Q: What does r2SCAN give for LaScAl4 intermetallic (R-3m, rhombohedral)?
A: The Sc NQCC (absolute value) is 3.26 MHz and the maximum scandium nuclear quadrupole resonance (NQR) frequency is 0.698 MHz.

Q: What does r2SCAN give for Y2ScZrAs4 (P2/m)?
A: The Zr NQCC (absolute value) is 4.57 MHz and the maximum zirconium nuclear quadrupole resonance (NQR) frequency is 1.34 MHz.